Simulation summary

## fluorite-type CoSi2, Zn on the Co site (Zn_Co)
PBEsol results
remark: not checked against measurements
one third of the trace of the isotropic elastic dipole tensor, Tr(P)/3 (positive if the defect expands the lattice): 8.5 eV

## periclase (MgO), interstitial Li (Li_i), at the energy minimum of the migration path
HSE06 results
remark: not checked against measurements
triply degenerate eigenvalue of the elastic dipole tensor (q = +1, EF = Ev, > 0 for dilatation of the crystal): 8.9 eV

## rock-salt TiN [Fm-3m], Cd on Ti's site
PBEsol results
remark: not checked against measurements
one third of the trace of the isotropic elastic dipole tensor, Tr(P)/3 (positive if the defect expands the lattice): 12.8 eV

## diamond cubic Si, interstitial Zn (Zn_i), minimum-energy configuration at every charge state
r2SCAN results
triply degenerate eigenvalue of the elastic dipole tensor (q = +1, EF = Ev, > 0 for dilatation of the crystal): 6.2 eV

## B2 NiAl, Sn on the Al site (Sn_Al)
r2SCAN results
remark: not checked against measurements
one third of the trace of the isotropic elastic dipole tensor, Tr(P)/3 (positive if the defect expands the lattice): 8.2 eV

## ZB GaAs, interstitial W (W_i), minimum-energy configuration at every charge state
DD-r²SCAN results
elastic dipole P at charge 0, with Pij = P δij (positive for expansion of the host): 3.5 eV

## fluorite-type NiSi2, Re on the Ni site (Re_Ni)
PBEsol results
remark: not checked against measurements
one third of the trace of the isotropic elastic dipole tensor, Tr(P)/3 (positive if the defect expands the lattice): 4.8 eV

## zinc-blende SiGe [F-43m], Rh on Si's site, an ordered alloy, in its lowest form at each charge
r2SCAN results
remark: not checked against measurements
triply degenerate eigenvalue of the elastic dipole tensor (q = +1, EF = Ev, > 0 for dilatation of the crystal): -0.4 eV

## face-centered cubic Ir, interstitial F (F_i), at the energy minimum of the migration path
r2SCAN results
remark: the same calculation in PBEsol missed its lab check
one third of the trace of the isotropic elastic dipole tensor, Tr(P)/3 (positive if the defect expands the lattice): 33.4 eV

## rock-salt TiC [#225], Ga on the Ti site (Ga_Ti)
r2SCAN results
remark: not checked against measurements
one third of the trace of the isotropic elastic dipole tensor, Tr(P)/3 (positive if the defect expands the lattice): 2.2 eV

## B2 RuAl [Pm-3m], Zn on Ru's site
PBEsol results
remark: not checked against measurements
one third of the trace of the isotropic elastic dipole tensor, Tr(P)/3 (positive if the defect expands the lattice): 2.3 eV

## Cu [Fm-3m], vacancy of Cu
RPBE results
remark: the same calculation in PBEsol missed its lab check
one third of the trace of the isotropic elastic dipole tensor, Tr(P)/3 (positive if the defect expands the lattice): -3.0 eV

## Au [Fm-3m], Ta on Au's site
RPBE results
remark: the same calculation in PBEsol missed its lab check
one third of the trace of the isotropic elastic dipole tensor, Tr(P)/3 (positive if the defect expands the lattice): -0.3 eV

## cubic BN, B vacancy (V_B), minimum-energy configuration at every charge state
r2SCAN results
remark: not checked against measurements
elastic dipole P at charge 0, with Pij = P δij (positive for expansion of the host): 3.3 eV

## bcc Mo, Mg on a lattice site (Mg_Mo)
RPBE results
remark: the same calculation in PBEsol missed its lab check
one third of the trace of the isotropic elastic dipole tensor, Tr(P)/3 (positive if the defect expands the lattice): 1.7 eV

## rock-salt ZrN [Fm-3m], interstitial O, in the lowest form on its migration path
r2SCAN results
remark: not checked against measurements
one third of the trace of the isotropic elastic dipole tensor, Tr(P)/3 (positive if the defect expands the lattice): 18.1 eV

## diamond-cubic Ge [Fd-3m], P on Ge's site, in its lowest form at each charge
r2SCAN results
triply degenerate eigenvalue of the elastic dipole tensor (q = +1, EF = Ev, > 0 for dilatation of the crystal): -1.3 eV

## body-centered cubic W, Au on a lattice site (Au_W)
r2SCAN results
remark: the same calculation in PBEsol missed its lab check
one third of the trace of the isotropic elastic dipole tensor, Tr(P)/3 (positive if the defect expands the lattice): 2.9 eV

## zinc-blende GaP [#216], N on the P site (N_P), minimum-energy configuration at every charge state
HSE06 results
remark: not checked against measurements
elastic dipole P at charge 0, with Pij = P δij (positive for expansion of the host): -12.4 eV

## body-centered cubic Nb, Sn on a lattice site (Sn_Nb)
RPBE results
remark: the same calculation in PBEsol missed its lab check
one third of the trace of the isotropic elastic dipole tensor, Tr(P)/3 (positive if the defect expands the lattice): 3.2 eV

## fluorite CaF2, interstitial Cu (Cu_i), at the energy minimum of the migration path
PBEsol results
remark: not checked against measurements
triply degenerate eigenvalue of the elastic dipole tensor (q = +1, EF = Ev, > 0 for dilatation of the crystal): 4.5 eV

## rock-salt TaC [Fm-3m], Cl on C's site
PBEsol results
remark: not checked against measurements
one third of the trace of the isotropic elastic dipole tensor, Tr(P)/3 (positive if the defect expands the lattice): 23.7 eV

## body-centered cubic Ta, Ge on a lattice site (Ge_Ta)
RPBE results
remark: the same calculation in PBEsol missed its lab check
one third of the trace of the isotropic elastic dipole tensor, Tr(P)/3 (positive if the defect expands the lattice): -3.2 eV

## zinc-blende SiC, Cl on the C site (Cl_C), minimum-energy configuration at every charge state
DD-r²SCAN results
remark: not checked against measurements
triply degenerate eigenvalue of the elastic dipole tensor (q = +1, EF = Ev, > 0 for dilatation of the crystal): 15.9 eV